DFT results

TcN2 (No. 205) was studied in DFT (r2SCAN), where its cell volume per atom equals 10 A^3/atom.
Within r2SCAN+rVV10, zinc-blende BePo(110) surface is found to have a semi-local DFT electron affinity (EA) of 2.97 eV and a semilocal IP of 4.85 eV.